Simulation summary

DFT (r2SCAN) gives the (111) HgCdIn2 surface (space group P4/mmm) a surface energy of 0.34 J/m². HSE06+D3 predicts that CuTeCl5 (space group C2) has a calculated Eg^dir of 1.75 eV, a ρ_calc of 3.52 g/cc and an energy above the convex hull of competing phases of 55 meV atom⁻¹. DFT-PBEsol predicts that NaPt3P (space group P4/nmm) has a ρ_calc of 12.69 g/cc, an energy above the convex hull of competing phases of 38 meV atom⁻¹ and a density of states at the Fermi energy of 0.18 per eV per atom. r²SCAN+rVV10 gives Ta2NiS6 (space group P-3m1) (remark: the magnetic order is undecided) a maximum magnetic moment on an individual atom of 0.29 μB, a saturation magnetisation μ_0M_s of 0.09 T, a magnitude of the spin polarisation P at the Fermi energy of 54 % and a FM stabilisation energy against the most favourable competing order of 0.0 meV per magnetic atom. DFT-PBEsol predicts that NaBa4Be2Zr2B6O18ICl2 (space group P4_2nm) has a compression modulus of 55 GPa. r²SCANh predicts that Ca2Mg3ZnP4 (space group P-3m1) has a calculated band-gap energy of 1.87 eV. Boltzmann equation in r²SCAN+U gives fingerite (Cu11V6O26) a relative contribution of phonon coherences to the lattice thermal conductivity at room temperature (BTE, r2SCAN+U) of 33.45 % and a mean fractional linewidth ⟨Γ/ω⟩ at room temperature from the r2SCAN+U phonon Boltzmann equation of 3.92 %. Boltzmann equation in PET-MAD, on a structure that the potential relaxed and DFT didn't predicts that TiSiO4 (space group I4_1/amd) (temperature: 300) has a proportion of lattice thermal conductivity due to interband phonon tunnelling at room temperature (Boltzmann transport, machine-learned interatomic potential) of 7.77 %, a four-phonon scattering fraction for heat-carrying phonons at room temperature (BTE, MLIP) of 7.5 %, a phonon mean free path at 50% cumulative lattice thermal conductivity at room temperature (BTE, machine-learning potential) of 12.1 nm, a BTE-calculated a-axis lattice thermal conductivity κL at room temperature using a machine learning potential (MLP) of 10.28 W/m-K, a κL along b at room temperature (BTE, MLIP) of 10.28 W/m-K and a lattice thermal conductivity κL in the c direction at room temperature from the phonon BTE with a machine learning interatomic potential of 10.16 W/m-K.